Simulation summary

crystal; symmetry; theory; result
La3Sb (lanthanum antimonide); Pm-3m; r2SCAN; "density 7.13 g/cc; signed distance to the hull of all other phases (positive above) 87 meV per atom; cohesion energy 4.31 eV atom⁻¹; DOS(EF) 1.14 per eV per atom"
ThTc2Ru2B4 (thorium technetium ruthenium boride); P-4; r2SCAN; cell volume per atom 13 Å³/atom
Tl3AsTe3; R3m; r2SCAN; E_form -0.2 eV atom⁻¹
Na2AgInF7 (sodium silver indium fluoride); Imma; r2SCAN; "density 4.13 g/cc; signed distance to the hull of all other phases (positive above) 55 meV per atom; cohesion energy 3.67 eV atom⁻¹"